Computed values

Calculations on LiTi8O13 [#148] (at a pressure of 4 GPa) with DFT (PBEsol) yield a change in volume of -2.206 %. Calculations on MgBe2As2 [P-3m1] with DFT (PBEsol) yield a lowest optical phonon at the zone centre (negative if imaginary) of 96.80 cm⁻¹, a mean electronic relative permittivity of 10.82 and a long-wavelength refractive index (mean over directions) of 3.290. Calculations on Li2NbBiO6 [#146] (-1% (0001) biaxial strain) with DFT (PBEsol) yield a mean electron mass of 0.61 m_e. With PET-OMAD-S (machine-learned potential), we obtain for Nb3AsP2 [C2] (-0.8% biaxial strain in the (001) plane) a volume of 15.9 Å³/atom.